- face-centered cubic cobalt(111) slab, 12.2 Å thick layer: LDA magnetic moment 1.64 μB per atom
- Nb1 S6 Sn1 V1 (No. 8), 2D form, 1 ML: PBE density of states within about 0.2 eV of the Fermi energy 0.380 states/eV per atom, DOS spin polarization near EF 25.65 %, maximum local spin moment 1.310 μ_B
- Al2 Au1 Cu1(001) slab (No. 11), 6.3 Å thick layer: LDA work function φ 4.59 eV
- Cu3Au-type MnNi3: PBEsol lattice parameter a 3.504 Å, density ρ 8.920 g/cc, mean nearest-neighbour distance 2.477 Å, minimum interatomic distance 2.477 Å [measured: a = 3.593 Å (L1_2)]
- Mo1 Nb1 S4 (No. 187), Sb_S (next to 3 Nb), 25% Sb-doped: WC density of states within about 0.4 eV of the Fermi energy 0.259 states/eV per atom
- rock-salt zinc oxide (No. 225): HSE06@PBE calculated width of the largest electronic gap close to EF 2.610 eV, calculated ε(lowest unoccupied) − ε(highest occupied) 2.610 eV [measured: ZnO (hexagonal): band gap 3.3 eV (4 K, direct)]
- lanthanum monoxide(110) slab (No. 225), 10.8 Å thick layer: PBE+D3 density of states within about 0.2 eV of the Fermi energy 0.530 states/eV per atom
- Ge1 O8 Sn3 (No. 65), Ge_Sn⁰ (site 1 of 2), 48 atoms per supercell, pure elements as reference: PBEsol defect formation enthalpy ΔHf 0.40 eV
- La2 Se3 Y1 (No. 71): WC density of states within about 0.4 eV of the Fermi energy 0.562 states/eV per atom
- Bi1 Sb1 Te3 (No. 10), 2D form, 1 ML: optB88-vdW electron effective mass m* 0.10 m₀
- Fe2 Ni1 Pt1 (No. 47): EAM (force field) average volume per atom 11.8 Å3/atom
- Ga1 In1 P1 Sb1 (No. 160): RPBE (remark: doubtful: it includes the strain energy of another functional's geometry) formation enthalpy -0.09 eV/atom
- TaWMo2Si8 (Cmm2), (010) surface, 11.8 Å film: revPBE density of states within about 0.2 eV of the Fermi energy 0.385 states/eV per atom
- La8 O4 S5 Se3 (No. 1): MACE-MPA-0 (machine-learned potential) average volume per atom 23.5 Å3/atom
- Co2 Fe1, film, in (0001) orientation,, thickness ≈ 12 Å, indexed as {111} in the underlying cubic cell, Pd substituted for the outermost Co: PBEsol magnetic moment 1.55 μB per atom
- Al1 Cu3 In2 O6 (No. 164), Cu_Al⁰, supercell of 48 atoms: PBEsol (remark: doubtful: the moment doesn't fit the electron count, so bands are partly filled on this k-mesh) total spin magnetic moment of the cell 1.696 μ_B, maximum local spin moment 0.641 μ_B
- PdSeS (P21/c), (001) surface, 5.6 Å film: PBEsol mean nearest-neighbour distance 2.236 Å, film thickness (nucleus to nucleus) 4.732 Å, minimum interatomic distance 2.028 Å
- B2 CoGa (Pm-3m), Al substituting for Ga, 1 in 16: PBE total spin magnetic moment of the cell 0.795 μ_B, maximum local spin moment 0.057 μ_B
- Fe2 S1 Te3 (No. 6): SevenNet-l3i5 (machine-learned potential) bulk modulus 86 GPa
- In1 N5 Sc3 Y1 (No. 107), C_N (next to 2 Sc and 4 Y), sublattice concentration 1/25: PET-OMat-S+D3(BJ) (machine-learned potential) substitution energy E_sub 4.19 eV
- B4 magnesium oxide, N_O, 4.17% N-doped: r2SCAN+rVV10 total spin magnetic moment of the cell 1 μ_B, maximum local spin moment 0.617 μ_B
- Li2 Nb1 O6 Ta1 (No. 146), Mo_Ta, sublattice concentration 1/4: PBE lattice parameter a 5.182 Å, c 13.94 Å, mean dopant-site bond length (CN = 6) 1.983 Å, relative change in volume per atom -0.396 %
- PZT 50/50 (No. 99), Sb_Ti, sublattice concentration 1/4: r²SCAN total spin magnetic moment of the cell 1 μ_B, maximum local spin moment 0.260 μ_B
- Ge1 Sn1 Te2(010) slab (No. 8), 10.7 Å thick layer: HSE06@PBE VBM depth below vacuum 4.93 eV
- Al3 As2 Ga2 P3 (No. 44): PBE hole effective mass (harmonic mean over directions) 0.241 m₀, Hill shear modulus 45.17 GPa, modulus of elasticity (Hill average) 112.5 GPa
- L21 TiCo2Mn(110) slab, 4.1 Å thick layer: PW91 (remark: doubtful: it includes the strain energy of another functional's geometry) specific surface energy 2.12 J m-2
- S1 Se2 Sn2 Te1 (No. 6): LDA density of states within about 0.2 eV of the Fermi energy 0.123 states/eV per atom
- C3 Si5 (No. 215), Si_i⁰, 32-atom host supercell, C-rich regime: r²SCAN defect formation enthalpy ΔHf 3.05 eV
- Ag3 Cs1 S2(100) slab (No. 12), 14.6 Å thick layer: MACE-MPA-0 (machine-learned potential) specific surface energy 0.37 J m-2
- MnCoB2 (Pmn21), (100) surface, 9.0 Å film: PBEsol specific surface energy 3.38 J m-2
- RbKCl2 (R-3m), (11-20) surface, 9.0 Å film: PBE0@PBE calculated Eg^dir 6.346 eV
- molybdenum mononitride(11-20) slab (No. 194), 5.7 Å thick layer: PET-OMat-S (machine-learned potential) specific surface energy 1.92 J m-2